{"compound": "3C-SiC", "space_group": "F-43m", "system": "C on Si's site next to O on C's site, 3C polytype, charge +1, spin 1/2, about C3v symmetry, nucleus: C with 3 C at 1.56 Å, part of the defect and with the most spin", "method": "HSE06 hybrid DFT", "principal ¹³C hyperfine value (smallest in size) [MHz]": 31.6, "principal ¹³C hyperfine value (middle in size) [MHz]": 31.6, "principal ¹³C hyperfine value (largest in size) [MHz]": 171, "core-polarization part of the isotropic ¹³C hyperfine coupling [MHz]": -56.2}